Within r²SCAN on HSE06 geometries, interstitial Mo in 4H-SiC (space group P63mc) (4H polytype, charge +3, spin 3/2, about C3v symmetry, nucleus: Si with 4 C at 1.76 to 2.06 Å and 1 Mo at 2.27 Å, 2.27 Å from the atom with the most spin, mean of 3 alike) (remark: the ground state is unsure; the isotropic part lacks core polarization) is found to have an isotropic ²⁹Si hyperfine coupling a of 10.9 MHz and an axial ²⁹Si hyperfine coupling b (A∥ = a + 2b) of 0.73 MHz.